First-principles data

We ran r2SCAN on tetragonal O2Ru (space group P42/mnm, No. 136) (rutile structure, shear on the (110) plane in the [001] direction, remaining stresses relaxed to zero) (remark: run without spin, though a magnetic state lies lower at the highest stress; past the first instability in r2SCAN) and found that its volume change (at 28% shear strain) is 1.2 % and its volume change (at 28.9% shear strain) is 1.5 %. When WC (space group P-6m2) (WC-type structure, under a constant hydrostatic pressure of 4 GPa, in tension along [0001], other stresses relaxed, stress and strain counted from the hydrostatic state) is calculated with r2SCAN, the volume change (at 1% tensile strain) is 0.6 %, the volume change (at 2.5% tensile strain) is 1.6 %, the volume change (at 5% tensile strain) is 3.3 %, the volume change (at 7.5% tensile strain) is 5.0 %, the volume change (at 10% tensile strain) is 6.6 % and the volume change (at 12.5% tensile strain) is 8.3 %. When cubic Al3Sc (space group Pm-3m, No. 221) (L12, (110)[001] shear, remaining stress components relaxed to zero) is calculated with r2SCAN (remark: past the first instability in r2SCAN), the volume change (at 24.5% shear strain) is 7.1 %, the volume change (at 28% shear strain) is 9.2 %, the volume change (at 31.5% shear strain) is 11.7 %, the volume change (at 35% shear strain) is 14.6 % and the volume change (at 38.5% shear strain) is 17.9 %. We ran r2SCAN on ZrB2 (space group P6/mmm) (AlB2-type structure, in tension along [0001], other stresses relaxed) and found that its volume change (at 15% tensile strain) is 10.1 %, its volume change (at 17.5% tensile strain) is 11.9 %, its volume change (at 20% tensile strain) is 13.7 %, its volume change (at 22.5% tensile strain) is 15.7 %, its volume change (at 25% tensile strain) is 17.7 % and its volume change (at 27.5% tensile strain) is 19.5 %. We ran r2SCAN on cubic CSi (space group F-43m, No. 216) (stretched along [100] with all other stress components relaxed to a constant 4 GPa hydrostatic pressure, stress and strain in excess of their hydrostatic values) and found that its volume change (at 1% tensile strain) is 0.5 %, its volume change (at 2.5% tensile strain) is 1.3 %, its volume change (at 5% tensile strain) is 2.7 %, its volume change (at 7.5% tensile strain) is 4.2 %, its volume change (at 10% tensile strain) is 5.9 % and its volume change (at 12.5% tensile strain) is 7.7 %. We ran r2SCAN on CuAl2 (space group I4/mcm) (C16 structure, in tension along [100], other stresses relaxed) and found that its volume change (at 9.4% tensile strain) is 4.0 %, its volume change (at 10% tensile strain) is 4.1 %, its volume change (at 11.2% tensile strain) is 4.4 %, its volume change (at 11.9% tensile strain) is 4.4 % and its volume change (at 12.5% tensile strain) is 4.2 %. When hexagonal BeO (space group P63mc, No. 186) (wurtzite, (0001)[1-100] shear, all other stress components relaxed) is calculated with r2SCAN, the volume change (at 21% shear strain) is 0.1 %, the volume change (at 24.5% shear strain) is 0.0 %, the volume change (at 28% shear strain) is -0.1 % and the volume change (at 31.5% shear strain) is -0.5 %. When an ordered alloy with B on 1 of 8 Al sites in AlN (space group P63mc) (wurtzite structure, neutral Al7BN8 cell of symmetry P3m1, in tension along [0001], other stresses relaxed) is calculated with r2SCAN (remark: the structure may change to another form before the highest stress), the volume change (at 14.4% tensile strain) is 10.6 %, the volume change (at 14.7% tensile strain) is 10.9 %, the volume change (at 15.3% tensile strain) is 11.4 %, the volume change (at 16.6% tensile strain) is 12.7 %, the volume change (at 17.8% tensile strain) is 13.8 % and the volume change (at 18.4% tensile strain) is 14.4 %. When cubic Al2Pt (space group Fm-3m, No. 225) (C1 (fluorite) structure, fully relaxed tensile deformation in the [210] direction) is calculated with r2SCAN, the volume change (at 1% tensile strain) is 0.3 %, the volume change (at 2.5% tensile strain) is 0.7 %, the volume change (at 5% tensile strain) is 1.4 % and the volume change (at 7.5% tensile strain) is 2.2 %. We ran r2SCAN on cubic AlMo3 (space group Pm-3n, No. 223) (structure type Cr3Si, shear plane (001), shear direction [110], other σ_ij = 0) and found that its volume change (at 1.4% shear strain) is 0.0 %, its volume change (at 3.5% shear strain) is 0.1 %, its volume change (at 7% shear strain) is 0.2 %, its volume change (at 10.5% shear strain) is 0.4 %, its volume change (at 14% shear strain) is 0.8 % and its volume change (at 17.5% shear strain) is 1.2 %. We ran r2SCAN on KTaO3 (space group Pm-3m) (cubic perovskite structure, in shear on (001) along [110], other stresses relaxed) (remark: past the first instability in r2SCAN) and found that its volume change (at 49% shear strain) is 5.9 %. When a periodically ordered alloy containing 1 Ga_Mo per 16 Mo lattice sites in Mo (space group Im-3m, No. 229) (charge-neutral Mo15Ga cell with Pm-3m symmetry, uniaxial tensile loading along [100], all other stress components relaxed to zero) is calculated with r2SCAN, the volume change (at 15% tensile strain) is 4.8 % and the volume change (at 17.5% tensile strain) is 4.5 %. When cubic AlAs (space group F-43m, No. 216) (tensile loading in the [221] direction, uniaxial stress state) is calculated with r2SCAN, the volume change (at 15% tensile strain) is 8.2 %, the volume change (at 17.5% tensile strain) is 9.4 %, the volume change (at 20% tensile strain) is 10.9 % and the volume change (at 22.5% tensile strain) is 12.6 %. When hexagonal B2Ti (space group P6/mmm, No. 191) (structure type AlB2, shear plane (0001), shear direction [1-100], other σ_ij = 0) is calculated with r2SCAN, the volume change (at 21% shear strain) is 5.1 %, the volume change (at 24.5% shear strain) is 6.6 %, the volume change (at 28% shear strain) is 8.3 %, the volume change (at 31.5% shear strain) is 9.9 % and the volume change (at 35% shear strain) is 11.7 %. When ZnTe (space group F-43m) (in tension along [111], other stresses relaxed) is calculated with r2SCAN, the volume change (at 13.5% tensile strain) is 9.6 %, the volume change (at 15% tensile strain) is 11.1 % and the volume change (at 17.5% tensile strain) is 14.4 %. When cubic NNb (space group Fm-3m, No. 225) (under equibiaxial tensile strain in the (100) plane, relaxed along the normal) is calculated with r2SCAN (remark: in r2SCAN the structure is unstable, or nearly so, even before it's strained), the volume change (at 0.8% biaxial strain) is 1.3 %, the volume change (at 2% biaxial strain) is 3.2 %, the volume change (at 4% biaxial strain) is 6.4 %, the volume change (at 6% biaxial strain) is 9.7 %, the volume change (at 8% biaxial strain) is 13.0 % and the volume change (at 10% biaxial strain) is 16.3 %. We ran r2SCAN on tetragonal O2Sn (space group P42/mnm, No. 136) (rutile structure, shear on the (001) plane in the [010] direction, remaining stresses relaxed to zero) and found that its volume change (at 1.4% shear strain) is 0.0 %, its volume change (at 3.5% shear strain) is 0.0 %, its volume change (at 7% shear strain) is 0.0 %, its volume change (at 10.5% shear strain) is 0.0 %, its volume change (at 14% shear strain) is -0.2 % and its volume change (at 17.5% shear strain) is -0.5 %. When cubic Mo3Si (space group Pm-3n, No. 223) (structure type Cr3Si, shear plane (001), shear direction [010], other σ_ij = 0) is calculated with r2SCAN, the volume change (at 1.4% shear strain) is 0.0 %, the volume change (at 3.5% shear strain) is 0.0 %, the volume change (at 7% shear strain) is 0.2 %, the volume change (at 10.5% shear strain) is 0.4 %, the volume change (at 14% shear strain) is 0.8 % and the volume change (at 17.5% shear strain) is 1.2 %. We ran r2SCAN on tetragonal O2Zr (space group P42/nmc, No. 137) (tetragonal cell, [100] tension, otherwise stress-free) (remark: past the first instability in r2SCAN) and found that its volume change (at 2.5% tensile strain) is 0.9 %, its volume change (at 5% tensile strain) is 1.9 %, its volume change (at 7.5% tensile strain) is 3.3 %, its volume change (at 10% tensile strain) is 4.9 %, its volume change (at 12.5% tensile strain) is 6.9 % and its volume change (at 15% tensile strain) is 9.5 %. We ran r2SCAN on a periodically ordered alloy containing 1 Sn_W per 16 W lattice sites in W (space group Im-3m, No. 229) (charge-neutral W15Sn cell with Pm-3m symmetry, uniaxial tensile loading along [100], all other stress components relaxed to zero) and found that its volume change (at 1% tensile strain) is 0.4 %, its volume change (at 2.5% tensile strain) is 1.0 %, its volume change (at 5% tensile strain) is 2.0 %, its volume change (at 7.5% tensile strain) is 2.8 %, its volume change (at 10% tensile strain) is 3.4 % and its volume change (at 12.5% tensile strain) is 3.8 %. When an ordered alloy with W on 1 of 16 Ru sites in Ru (space group P63/mmc) (neutral Ru15W cell of symmetry P-6m2, in tension along [0001], other stresses relaxed) is calculated with r2SCAN, the volume change (at 11.9% tensile strain) is 7.3 %, the volume change (at 12.5% tensile strain) is 7.6 %, the volume change (at 12.8% tensile strain) is 7.7 %, the volume change (at 13.1% tensile strain) is 7.8 %, the volume change (at 13.4% tensile strain) is 8.0 % and the volume change (at 13.8% tensile strain) is 8.1 %. We ran PBEsol on Co (space group Fm-3m) (in tension along [111], other stresses relaxed) (remark: past the first instability in PBEsol) and found that its volume change (at 27.5% tensile strain) is 19.7 %, its volume change (at 30% tensile strain) is 21.7 % and its volume change (at 32.5% tensile strain) is 23.6 %. When hexagonal AuSn (space group P63/mmc, No. 194) (NiAs-type, uniaxial tension along [0001], other stress components relaxed) is calculated with r2SCAN, the volume change (at 10% tensile strain) is 2.1 %. When an ordered alloy with Sn on 1 of 16 Ge sites in Ge (space group Fd-3m) (neutral Ge15Sn cell of symmetry R3m, in tension along [111], other stresses relaxed) is calculated with r2SCAN, the volume change (at 1% tensile strain) is 0.8 %, the volume change (at 2.5% tensile strain) is 1.8 %, the volume change (at 5% tensile strain) is 3.8 %, the volume change (at 7.5% tensile strain) is 5.7 %, the volume change (at 10% tensile strain) is 7.9 % and the volume change (at 12.5% tensile strain) is 9.9 %. We ran r2SCAN on trigonal Al3Ni2 (space group P-3m1, No. 164) (D5₁₃ structure, (11-20)[0001] shear, all other stress components relaxed) (remark: the indices depend on the axes' setting, which may be turned 180° about c from the usual one) and found that its volume change (at 19.2% shear strain) is 1.7 % and its volume change (at 21% shear strain) is 1.7 %. When hexagonal Re (space group P63/mmc, No. 194) (tensile loading in the [2-1-10] direction, uniaxial stress state) is calculated with r2SCAN (remark: in r2SCAN the structure is unstable, or nearly so, even before it's strained), the volume change (at 1% tensile strain) is 0.4 %, the volume change (at 2.5% tensile strain) is 1.0 %, the volume change (at 5% tensile strain) is 1.6 % and the volume change (at 7.5% tensile strain) is 2.1 %. We ran r2SCAN on a periodically ordered alloy containing 1 Al_Ga per 8 Ga lattice sites in AsGa (space group F-43m, No. 216) (neutral Ga7AlAs8 supercell, space group F-43m, (111)[11-2] shear, all other stress components relaxed) and found that its volume change (at 21% shear strain) is -0.9 %, its volume change (at 24.5% shear strain) is -1.3 %, its volume change (at 28% shear strain) is -1.8 %, its volume change (at 31.5% shear strain) is -2.4 %, its volume change (at 35% shear strain) is -3.1 % and its volume change (at 38.5% shear strain) is -4.0 %.